First-principles data

Formula  Space group  System  Method  Result
Hg2V2O7  C2/m, #12  -  DFT-PBEsol  lowest ω_opt(Γ) (< 0 if imaginary) 47.88 cm-1; average ε_∞ 5.740; direction-averaged n(0) 2.396
V4Rh4Ga2BiSb  I-4  -  DFT-PBEsol  lowest ω_opt(Γ) (< 0 if imaginary) 73.68 cm-1
ordered Sc0.5Ga0.5N  R-3m, #166  -1% uniaxial strain along [0001]  DFT-PBEsol  lowest ω_opt(Γ) (< 0 if imaginary) 140.4 cm-1; mean κ_lat (T = 300 K) 11.84 W/(m K); 300 K lattice thermal conductivity (LTC) transverse to the c axis 12.63 W/(m K); lattice thermal conductivity κ_L along c at 300 K 10.25 W/(m K); mean κ_lat of the monoisotopic crystal at T = 300 K 11.92 W/(m K)
IrSbP  P2_1/c, #14  -3% biaxial strain in the (001) plane  DFT-r2SCAN  lowest ω_opt(Γ) (< 0 if imaginary) 103.7 cm-1
BeCd2Te3  Cc  -  PET-OMat-S (machine-learned potential)  lowest ω_opt(Γ) (< 0 if imaginary) 35.31 cm-1
La3Au3SbP2H3  R3, #146  on the lattice of La3Au3SbAs2H3  DFT-r2SCAN  lowest ω_opt(Γ) (< 0 if imaginary) 47.11 cm-1
Hf5Se  C2/m  -  DFT-r2SCAN  lowest ω_opt(Γ) (< 0 if imaginary) 41.49 cm-1
RbK2LaBr6  R3, #146  -  MACE-MPA-0+D3(BJ) (machine-learned potential)  lowest ω_opt(Γ) (< 0 if imaginary) 34.52 cm-1